Calculated properties

[r2SCAN molecular dynamics] reconstructed bare monoclinic HfO₂(001) with O then replaced by 2 Cl at 2.8 per nm², recoil ejection of HfCl from the surface, HfCl (bridging ligands included) given a 17.78 eV kick normal to and out of the surface, 4 Hf-O, 1 Hf-Cl and 1 Cl-Hf bonds to the surface, Hf lying 3.39 Å below the top atom, 1.06 nm² lateral cell, 0 K, one MD run (remark: may be off, as the trajectory didn't conserve energy well): θ of ejected HfCl₂O (from the normal, on clearing the surface) = 20 deg, in-plane COM kinetic energy of the outgoing HfCl₂O as it escapes the surface = 0.34 eV, kinetic energy of HfCl₂O in its center-of-mass frame as it clears the surface = 1.38 eV, slab kinetic energy at the moment of HfCl₂O escape = 3.08 eV, greatest atomic displacement in the substrate at the instant the recoiling HfCl₂O escapes = 1.47 Å